{"compound": "beta-tin-type indium antimonide", "space_group": "I-4m2", "method": "PBEsol", "remark": "doubtful", "average DOS within approximately ±0.4 eV of the Fermi level [states/eV per atom]": 0.454}
{"compound": "hexagonal cadmium telluride", "system": "Br_Te, 1 out of 18", "method": "PBE", "remark": "doubtful", "ΔE_sub [eV]": 0.31}
{"compound": "Mg2SiGeO6", "space_group": "Cm", "method": "PBEsol", "average volume per atom [Å3/atom]": 10.5}
{"compound": "InGa5N6", "space_group": "P3m1", "system": "V_Ga^{0} (site 2 of 5), periodic cell with 36 atoms", "method": "r2SCAN", "avg. 1NN radial relaxation around the defect (+ outward, − inward) [angstrom]": 0.294, "maximum atomic displacement in the host lattice [angstrom]": 0.326}
{"compound": "NaS", "space_group": "P31m", "system": "neutral Na interstitial, 36-atom cell, S-rich", "method": "PBEsol", "remark": "doubtful: it includes the strain energy of another functional's geometry", "defect formation enthalpy ΔHf [eV]": 1.55}
{"compound": "(001) CoNi surface", "space_group": "Fd-3m", "system": "thickness t = 6.9 Å", "method": "rev-vdW-DF2", "remark": "doubtful: it includes the strain energy of another functional's geometry", "E_surf [J/m²]": 2.74}
{"compound": "SiGe", "space_group": "R-3m", "method": "PBEsol", "ΔEf [eV per atom]": 0.01}
{"compound": "WMoS2Se2", "space_group": "Pm", "system": "2D form, 2L", "method": "rev-vdW-DF2", "remark": "doubtful", "electron affinity (EA) [eV]": 5.17}